In3Mg2MnS8 [C2/m], evaluated at temperature T = 300 K | DFT-r2SCAN | median phonon MFP for thermal transport 86 nm | κ-weighted median phonon speed 2.9 km s⁻¹ | median lifetime of the phonons responsible for heat conduction 24 ps
HgLaPd [P-62m] | DFT-r2SCAN | median phonon energy weighted by contribution to the resistivity at 77 K 8.7 meV
Bi2Sr3 [R-3], evaluated at temperature T = 300 K | r2SCAN+rVV10 (remark: metallic, and in good metals electrons carry most of the heat; the lattice part leaves out scattering by electrons, so may be too high) | lattice thermal conductivity (κ_l) along [100] 0.96 W m⁻¹ K⁻¹ | b-axis lattice thermal conductivity 0.96 W m⁻¹ K⁻¹ | LTC along the c-axis 0.95 W m⁻¹ K⁻¹
Ge3La4 [I-43d] | DFT-r2SCAN | average phonon frequency ⟨ω⟩ 106 cm^-1 | Debye temperature from the mean phonon frequency 204 K | widest gap in the phonon density of states 8 cm^-1 | zero-point energy 19.8 meV per atom | heat capacity per unit mass at constant volume and 298 K 0.220 kJ/(kg K)